HISS run on FeI₂ (iron(II) iodide) [P3̄m1], cell and atomic positions from r²SCAN+U+rVV10 finished: theoretical minimum direct band gap = 3.61 eV